{"compound": "Y2Ni2Ga", "space_group": "Immm", "system": "(010) surface, 7.9 Å film", "method": "HSE06", "calculated VBM–CBM gap [eV]": 0.0}
{"compound": "GeO₆Pb₂Si", "space_group": "Fm3̄m", "method": "WC", "calculated VBM–CBM gap [eV]": 0.3}
{"compound": "AlAsO₄ (aluminum arsenate)", "space_group": "P2₁", "system": "(100)-oriented surface, 8.9 Å slab", "method": "HISS", "remark": "doubtful: a missing or small moment may come from starting with too little spin, or none", "calculated VBM–CBM gap [eV]": 0.2}
{"compound": "Ga₃NiRh₂", "space_group": "P4/mmm", "method": "HSE06", "calculated VBM–CBM gap [eV]": 0.0}
{"compound": "RuW₈(100) surface", "space_group": "I4/mmm", "system": "9.4 Å slab", "method": "HSE06", "calculated VBM–CBM gap [eV]": 0.0}
{"compound": "WGeAs", "space_group": "C2/m", "system": "(010) surface, 8.1 Å film", "method": "HISS", "calculated VBM–CBM gap [eV]": 0.0}
{"compound": "Ta2WMn", "system": "(100) film, about 9 Å thick ({110} on the underlying cubic axes)", "method": "PBEsol", "calculated VBM–CBM gap [eV]": 0.0}
{"compound": "Co₃GaMg₂", "system": "(101̄0) surface slab, slab thickness of about 8 Å, indexed in the ordered cell, Co atoms nearest the surface replaced with Ru", "method": "HSE06", "calculated VBM–CBM gap [eV]": 0.0}
{"compound": "CoFeSi", "space_group": "P3̄m1", "method": "PBEsol+DMFT", "calculated VBM–CBM gap [eV]": 0.0}
{"compound": "VRh2", "system": "(100) film, about 10 Å thick, with Pt for the outermost Rh", "method": "OFR2", "calculated VBM–CBM gap [eV]": 0.0}
{"compound": "CoNi2Al2", "space_group": "I4/mmm", "system": "(001) surface, 14.4 Å film", "method": "HSE06", "calculated VBM–CBM gap [eV]": 0.0}
{"compound": "Ge₂Mo₃SiTi₃(101̄0) surface", "space_group": "P6̄2m", "system": "6.0 Å slab", "method": "r2SCAN", "calculated VBM–CBM gap [eV]": 0.0}
{"compound": "AuPd₂V(112̄0) surface", "space_group": "R3m", "system": "6.9 Å slab", "method": "HSE06", "calculated VBM–CBM gap [eV]": 0.0}
{"compound": "AlCa₂O₆Ru", "space_group": "Fm3̄m", "method": "r2SCAN", "remark": "not the ground state", "calculated VBM–CBM gap [eV]": 0.5}
{"compound": "As₂GaIn₄Sb₃(010) surface", "space_group": "Imm2", "system": "8.9 Å slab", "method": "HSE06", "calculated VBM–CBM gap [eV]": 0.9}
{"compound": "CaK₂S₄Sn₂(100) surface", "space_group": "C2/m", "system": "6.5 Å slab", "method": "PBEsol", "calculated VBM–CBM gap [eV]": 1.7}